Calculated properties

r²SCAN+rVV10 predicts that the band of the Ge-Si stretch of SiH2 bonded to Cl and Ge (one mode per cell) at the reacting site after the step SiH2Cl2(g) → SiH2Cl* + Cl* (at neighbouring atoms of two dimers in one row (bare Ge and bare Ge)) on (2×1) Si(001) with H termination everywhere else (lateral cell size 2.4 nm²) (remark: not checked against measurements; this method's intensities are noisy on Si and Ge, and weak ones by twofold or more; the product may have lower forms) has an integrated IR absorption intensity per cell, polarised along the surface normal of 0.0 km/mol. r²SCAN+rVV10 predicts that the band of the O-H stretch of OH bonded to Hf and Zr (one mode per cell) at the reacting site after the step Hf-O-H* + ZrCl4 → Hf-O-ZrCl3* + HCl (earlier: HfCl4 binds at O-H and loses Cl as HCl, then H2O replaces the grafted group's Cl with OH, releasing HCl (three times)) on SiO$_2$(101) (α-cristobalite, 4.9 single silanols/nm²) (lateral cell size 1.6 nm²) (remark: not checked against measurements; the product may have lower forms) has an integrated IR absorption intensity per cell, polarised along the surface normal of 2.4 km/mol. r²SCAN+rVV10 gives the band of the umbrella of CH3 bonded to O (3 modes per cell) at the reacting site after the step O-H* + Hf(OMe)4 → O-Hf(OMe)3* + MeOH on hydroxylated α-Al2O3(0001), with 15.3 bridging OH per nm² (1.4 nm² cell) (remark: not checked against measurements; the product may have lower forms) an integrated IR absorption intensity per cell, polarised along the surface normal of 0.8 km/mol. rev-vdW-DF2 predicts that the band of the bend of OH bonded to two Hf (mixed with the Hf-O stretch of OH bonded to two Hf; the 4th highest in wavenumber of 5 such; one mode per cell) at the reacting site after the step O-H* + HfBr4 → O-HfBr3* + HBr on hydroxylated monoclinic HfO2(-111), with 2.3 terminal OH and 2.3 bridging OH per nm² (1.3 nm² cell) (remark: not checked against measurements; the product may have lower forms; less sure, as it couples to atoms that were held) has an integrated IR absorption intensity per cell, polarised along the surface normal of 0.2 km/mol.